Simulation summary

According to r2SCAN+SOC, MnS6Ti3 [P-31c] has a local orbital moment on Mn for spin quantisation along the c axis of 0.005 Bohr magnetons and a Mn orbital magnetic moment (spin quantization axis along [1 −1 0]) of 0.009 Bohr magnetons.